First-principles data

GaAl2AsSb2 (Cm), neutral gallium-on-arsenic antisite, 36-atom supercell; DFT (PBEsol); theoretical largest eigenvalue gap in the neighborhood of the Fermi level 0.374 eV; theoretical energy gap between occupied and unoccupied states 0.000 eV
ilmenite NiTiO3 (R-3), Bi substituting for Ti, 25% Bi; TASK (remark: not the ground state); theoretical largest eigenvalue gap in the neighborhood of the Fermi level 1.181 eV; theoretical energy gap between occupied and unoccupied states 0.000 eV
GaB2P3 (Cm), sulfur substitutional on phosphorus (site 2 of 6), 1 out of 12; hybrid DFT (HSE06); theoretical largest eigenvalue gap in the neighborhood of the Fermi level 0.671 eV; theoretical energy gap between occupied and unoccupied states 0.000 eV
BaI2O6 (C2/c); hybrid DFT (HSE06); theoretical largest eigenvalue gap in the neighborhood of the Fermi level 5.099 eV; theoretical energy gap between occupied and unoccupied states 5.099 eV